Computed values

Q: What does r2SCAN+U+rVV10 give for Cu(NO3)2 (Cmc21)?
A: The magnetic moment is 0.00 Bohr magnetons per atom.

Task: estimate the r2SCAN+rVV10 result for KLiSc2Te4 (Cmcm).
Answer: magnetic moment 0.00 Bohr magnetons per atom

Task: estimate the r2SCAN+U result for Ba3V2O7 (I4/mmm, No. 139).
Answer: magnetic moment 0.00 Bohr magnetons per atom

Q: What does hybrid DFT (HSE06) give for LiCu2SbS4 (I-42m, No. 121)?
A: The magnetic moment is 0.00 Bohr magnetons per atom.

Q: What does DFT (r2SCAN) give for CaYHf2N4 (R-3m)?
A: The magnetic moment is 0.00 Bohr magnetons per atom.

Q: What does DFT (r2SCAN) give for Co12Zn3GaN3 (R-3m, No. 166)?
A: The magnetic moment is 0.76 Bohr magnetons per atom.

Q: What does DFT (r2SCAN) give for CaY11Rh6Pt30 (P-3m1, No. 164) (remark: the magnetic order is undecided)?
A: The magnetic moment is 0.03 Bohr magnetons per atom.

Q: What does DFT (r2SCAN) give for La6AsS5 (C2/m, No. 12)?
A: The magnetic moment is 0.00 Bohr magnetons per atom.